DFT results

## Cu in bcc W at the Σ = 3 symmetric tilt boundary, GB plane (112), rotation axis [1-10], preferred segregation site, areal solute density 1/0.74 nm⁻²
DFT (r2SCAN) results
closest Cu-W separation at the solute atom: 2.69 Å
Bader charge of the Cu solute: -0.30 e
atomic volume of the Cu solute (Voronoi): 15.9 Å3

## hexagonal La2O3 (P-3m1, no. 164), silicon replacing lanthanum next to a native oxygen interstitial (Si_La–O_i), charge +2, spin 1/2, about Cs symmetry, nucleus: La with 7 O at 2.31 to 2.73 Å, 3.3 Å from the atom with the most spin, mean of 2 alike
DD-PBE0 on HSE06 geometries results
remark: the isotropic part lacks core polarization
¹³⁹La Fermi contact hyperfine coupling: 0.22 MHz
¹³⁹La dipolar hyperfine term A_dip (A∥ = A_iso + 2A_dip): 3.47 MHz

## BH3(ads) → BH2(ads) + H(ads) on Mo(110) at a N(CH3)2 precoverage of 4.5 nm⁻², 1.12 nm² of surface per periodic cell
r2SCAN+rVV10//rev-vdW-DF2 results
remark: the same calculation in rev-vdW-DF2 missed its lab check on clean surfaces' barriers; the layer rearranges into a higher form than its reference, and a lower one may exist
forward barrier E_a,fwd, referenced to the adsorbed reactant: 0.12 eV
E_a,rev (from separately adsorbed products): 0.50 eV
change in transition-state energy from the clean surface, with both energies relative to the gas: 0.40 eV

## baddeleyite (ZrO2), beryllium replacing zirconium (Be_Zr), μ_tot(q = 0) = 0 μB, μ_tot(q = -1) = 1 μB, q = -1 in a metastable atomic configuration
hybrid DFT (HSE06) results
remark: it has rearranged away from the named sites; the same atoms are lower as another defect; one charge is never the lowest (negative U); one vibration describes it poorly; the host also self-traps holes; from an extrapolated curve; such barriers missed their lab check, and real ones can be far lower
Marcus barrier for valence-band hole capture by the -1 charge state: 0.15 eV

## Cl-covered diamond(100) at 11.9 Cl atoms/nm², starting from the clean (2×1) symmetric-dimer surface, reaction HCl(g) → Cl(surface) + 1/2 H2(g), simulation cell with a 1.01 nm² cross-section parallel to the surface
rev-vdW-DF2//r2SCAN+rVV10 results
remark: r2SCAN+rVV10 missed its lab check on metals; r2SCAN+rVV10's magnetism here may be an artefact
ΔE_r averaged over coverage from 0 to this value: -0.42 eV

## MeCpH adsorbed on Rh(100), MeCpH: 1-methylcyclopentadiene
r2SCAN+rVV10//rev-vdW-DF2 results
remark: the same calculation in rev-vdW-DF2 missed its lab check
adsorption energy E_ads (negative = bound): -3.09 eV
formation energy ΔE_f with respect to gaseous CH4 and H2: 4.22 eV

## decomposition of chemisorbed or physisorbed SiH2CH3 to surface-bound SiHCH3 and H on Si/Ti-terminated Ti5Si3(0001)
harmonic transition-state theory on RPBE//rev-vdW-DF2 results
remark: the program warned about an electronic state
log10 of the forward rate constant in s⁻¹ at 200 °C: 4.3
log10 of the forward rate constant in s⁻¹ at 300 °C: 5.8
log10 of the forward rate constant in s⁻¹ at 400 °C: 6.9
log10(k_rev/s⁻¹) at 300 °C, per site at unit coverages: 1.9

## the reaction Ta((CH3)3CN)(N(CH3)2)3* → Ta(N(CH3)2)3* + (CH3)3CN* on N-terminated ε-TaN(10-11)
rev-vdW-DF2 results
remark: this method puts whole depositions too far uphill
reaction energy with each species adsorbed separately: -1.48 eV

## gaseous BPhCl2⁻, doublet, anion of: dichloro(phenyl)borane
ωB97X-D3(BJ) results
zero point energy (ZPE): 2.603 eV

## HfO2/SiO2 on Si0.5Ge0.5(001) strained to Si, Si atom (bonded to 4 Si at 2.35 to 2.37 Å; 2.8 Å from the defect's centre; 7.4 Å into the Si0.5Ge0.5 from the Si0.5Ge0.5/SiO2 interface at the channel's upper face) at interstitial H (charge -1; 7.2 Å into the Si0.5Ge0.5 from the Si0.5Ge0.5/SiO2 interface at the channel's upper face) in a stack
HSE06 ΔSCF results
remark: atoms' shifts narrowly missed their lab check; one small model of the interface; the alloy is an ordered stand-in; the frozen core made Si's shifts 12% too large in test molecules
XPS binding-energy shift of Si 2p from the same atom's defect-free value: -0.29 eV

## a-InGaO (In:Ga = 1:2), O atom (bonded to 1 In and 2 Ga; 2.42 Å from the defect) at an O vacancy with one H 4.3 Å away (charge +1; as H on metal; the missing O was bonded to 1 In and 2 Ga; the metals nearest to the vacant site are Ga at 1.9 Å, In at 2.0 Å, Ga at 2.3 Å, In at 2.9 Å and Ga at 3.5 Å)
DFT (r2SCAN) results
remark: not checked against measurements; a learned potential made the glass; without the cell's charged background, about 0.2 eV higher per unit of positive charge; with the core hole its sign may differ
O 1s BE shift (initial state only) vs. mean O BE of the defect-free film: 0.34 eV
initial-state O 1s core-level binding energy shift relative to the same atom in the defect-free structure: -0.01 eV

## monoclinic HfO2 (P21/c), Ti on Hf's site next to interstitial O, charge +1, spin 1/2, about C1 symmetry, nucleus: O with 1 O at 1.36 Å and 3 Hf at 2.17 to 2.75 Å, part of the defect and with the most spin
hybrid DFT (HSE06) results
remark: the sign means little, as η is near 1
e²qQ/h for ¹⁷O: 14.4 MHz
EFG asymmetry parameter η: 0.92

## ordered Hf0.5Zr0.5O2 (Pc, no. 7), carbon replacing oxygen next to yttrium replacing hafnium (C_O–Y_Hf), ordered phase of the alloy, minimum-energy defect configuration at each q
DD-r2SCAN results
remark: the pair may not be bound; its two charges lie on unlike sites or axes; not checked against measurements
trap level E_t − E_v (-/2-): 3.70 eV
dε(-1/-2)/dP, referenced to the VBM: 19 meV/GPa
d[E_C − ε(-1/-2)]/dP: -6 meV/GPa

## cubic ordered Mg0.25Zn0.75Se (P-43m, no. 215), bismuth replacing magnesium (Bi_Mg), alloy with an ordered atomic arrangement
r2SCAN with HSE06 band edges + a polaron self-interaction correction results
remark: such peaks were too low in GaN
peak emission energy E_em for hole capture at charge 0 (if radiative): 1.32 eV

## reaction NiCl2* → NiCl* + Cl* on Ni-terminated δ-Ni2Si(100) (axes b < a < c) precovered with 5.7 Cl per nm², 1.05 nm² of surface per periodic cell
harmonic transition-state theory on RPBE//rev-vdW-DF2 results
remark: an adsorbed state may be short-lived; the saddle has no imaginary mode on a rigid slab
log10(k_rev/s⁻¹) at 300 °C, per site at unit coverages: 3.8

## GaN, fluorine replacing nitrogen next to sulfur replacing nitrogen (F_N–S_N), μ_tot(q = +3) = 0 μB, μ_tot(q = +2) = 1 μB, q = +3 in a metastable atomic configuration
HISS results
remark: one charge is never the lowest (negative U); the pair isn't bound at some charges; such values missed their lab check
vertical photoionization energy for electron emission from charge state +2: 3.10 eV
vertical optical emission energy, defect to valence band, charge +2 before capture: 0.95 eV

## wurtzite GaN doped with 8.33% In on the cation sites, (0001) film, -2% biaxial strain, Ga44In4N48 SQS cell, homogeneous polarization switching via the h-BN-like structure
DFT (PBEsol) results
remark: the same calculation in r2SCAN+rVV10 missed its lab check; real films switch at far lower fields
intrinsic E_c from the steepest slope of the path (forward): 51.3 MV/cm
intrinsic coercive field from the maximum slope of the switching path, backward: 51.2 MV/cm

## first TS on the Al–P cleavage pathway for water attack on the AlP model cluster AlCl2(H2O)-PH2 in aqueous solution, 3 further explicit waters, in pure water, hydrolysis; at this point: H transfer
B3LYP-D4/C-PCM results
Al(central)–P(leaving) bond length: 2.377 Å
absolute value of the imaginary frequency: 1137 cm⁻¹

## splitting of Co(PF2)(PF3)* into Co(PF2)* + PF3* on the mixed aluminum/cobalt-terminated CoAl(110) surface
harmonic transition-state theory on rev-vdW-DF2 results
remark: this method missed its lab check on barriers; a ligand is bound by another atom than usual; the saddle has no imaginary mode on a rigid slab; an earlier saddle may be higher
log10(k_rev/s⁻¹) at 300 °C, per site at unit coverages: 10.1

## aqueous [Ba(C3H2O4)(OH)(H2O)5]⁻, distorted capped trigonal prismatic, singlet, ligand bound by 1 carboxyl O; ligand, in any protonation state: malonate
B3LYP-D4/C-PCM with no outer waters results
internuclear distance between the most positively charged H and the O bonded to it: 0.970 Å
zero-point energy: 476.3 kJ mol⁻¹
CN_Ba: 7

## gaseous SbH(NEt2), name: (diethylamido)hydridoantimony
ωB97M-V//ωB97X-D3(BJ) results
remark: not checked against measurements
EA (adiabatic): 1.13 eV

## alpha-Al2O3 (R-3c), Si on Al's site next to Zr on Al's site, charge -1, spin 1/2, about C1 symmetry, nucleus: O with 4 Al at 1.88 to 1.97 Å, 3.42 Å from the atom with the most spin
hybrid DFT (HSE06) results
remark: this charge is never the stable one
principal component of A(¹⁷O) with the smallest absolute value: -16.7 MHz
¹⁷O HFC principal value A_ii (second largest in magnitude): -16.7 MHz
¹⁷O HFC principal value A_ii (greatest in magnitude): -21.1 MHz
core-polarization contribution to the ¹⁷O isotropic hyperfine coupling constant: 0.63 MHz

## IrO2 (P42/mnm), Pt migration by the vacancy mechanism, on Ir's site, paired with a vacancy of Ir
RPBE on r2SCAN geometries results
remark: not checked against measurements; a structure wasn't relaxed in its final electronic state; activation energies built on it missed their lab check
barrier to long-range 3D migration: 4.05 eV
energy of the highest solute–vacancy exchange transition state above the lowest-energy solute–vacancy pair: 3.24 eV

## reaction AlH(N(CH3)2)* → Al(N(CH3)2)* + H* on Al-terminated D023-ZrAl3(110)
rev-vdW-DF2 results
remark: this method puts whole depositions too far uphill
reaction energy with each species adsorbed separately: 0.32 eV

## bare (100)-oriented germanium surface with asymmetric dimers in a primitive (2×2) pattern, surface Ge atom (bonded to 3 Ge, and to C of the adsorbate; 0.7 Å below the adsorbate-free surface's top heavy atom) beside reacted W(CO)6 (split into C5O5W (on Ge) and CO (on Ge)), surface coverage 0.78 nm⁻²
r2SCAN on r2SCAN+rVV10 geometries results
remark: other products may be lower
net Bader charge of the germanium atom in the ground state: 0.21 e
Bader charge on Ge in the core-hole state, including the charge of the hole: 0.10 e

## Mn6 cluster adsorbed on clean MgO(100), putative global minimum, unreacted with the surface
r2SCAN+rVV10 results
remark: this method missed its lab check
per-atom dissociation energy of the supported cluster into isolated adatoms: 0.91 eV
dissociation energy for loss of one atom as an isolated adatom: 1.07 eV
E_b/n relative to isolated gas-phase atoms (positive = bound): 1.88 eV
E_frag (4 + 2 atoms, fragments adsorbed): 1.87 eV
E_frag (3 + 3 atoms, fragments adsorbed): 2.33 eV

## hafnon (HfSiO4), fluorine replacing oxygen next to fluorine replacing oxygen (F_O–F_O), charge +1, spin 1/2, about C2 symmetry, nucleus: Si with 2 O at 1.63 Å and 2 F at 1.79 Å, with the most spin
PBEsol on HSE06 geometries results
remark: this charge is never the stable one
Voronoi atomic spin population ρ: 0.526 electrons

## cubic InP (F-43m, no. 216), Mn_In at the P-core Lomer edge dislocation, Burgers vector 1/2⟨110⟩, line along ⟨110⟩, glide plane (001), core structure: 5/7 ring, one defect per 16.7 Å of line
dielectric-dependent r2SCAN hybrid on r2SCAN geometries results
remark: the same calculation in r2SCAN missed its lab check in Si; includes the potential of a charged line, which depends on the cell; the crystal between the cell's cores is strongly sheared
defect–dislocation binding energy for q = -1, positive for attraction: 0.50 eV

## clean (11-20)-oriented AlN surface, reaction Ga(C2H5)3(g) → Ga(C2H5)2* + C2H5* (dissociative adsorption; Ga(C2H5)2 goes to the N atom and C2H5 to the Al atom) at two bonded surface atoms (bare Al and bare N), calculated in a cell of 1.07 square nanometers
r2SCAN+rVV10 results
ΔZPE‡ relative to the adsorbed pre-reaction complex: -0.05 eV
ΔE_ZPE of the TS, referenced to infinitely separated reactants: -0.01 eV
ΔZPE_ads (pre-reaction state): 0.04 eV
zero-point correction to the reaction energy from the separated reactants to the product: 0.00 eV

## hexagonal Zr (P63/mmc, no. 194), boron interstitial migration, transport along [001], the axis of lowest mobility
RPBE + harmonic transition-state theory on rescaled r2SCAN geometries and vibrations results
remark: the same calculation in r2SCAN missed its lab check on diffusivities
log10 of the diffusion coefficient in m²/s at 100 °C: -27.1
log10 of the diffusion coefficient in m²/s at 400 °C: -17.6
log10 of the diffusion coefficient in m²/s at 800 °C: -13.2
diffusion E_a (local Arrhenius slope, 400 °C): 1.58 eV
log₁₀[D₀/(m² s⁻¹)] at 400 °C: -5.8

## amorphous In-Ga-Zn oxide (In:Ga:Zn = 3:1:1), O atom (bonded to 3 In; to 4 In without the defect; 3.42 Å from the defect) at an O vacancy (charge +2; the missing O was bonded to 4 In; nearest metals In at 2.2 Å, In at 2.6 Å, In at 2.7 Å, In at 3.1 Å and In at 3.6 Å)
DFT (r2SCAN) results
remark: not checked against measurements; a learned potential made the glass; without the cell's charged background, about 0.2 eV higher per unit of positive charge; with the core hole its sign may differ
O 1s BE shift (initial state only) vs. mean O BE of the defect-free film: -0.52 eV
initial-state O 1s core-level binding energy shift relative to the same atom in the defect-free structure: -0.40 eV

## cubic PtAl2 (Fm-3m, no. 225), vacancy-mediated migration of zinc, substitutional on the Al site, paired with V_Al
PBEsol on r2SCAN geometries results
remark: not checked against measurements; activation energies built on it missed their lab check
barrier to long-range 3D migration: 0.91 eV
energy of the highest solute–vacancy exchange transition state above the lowest-energy solute–vacancy pair: 0.65 eV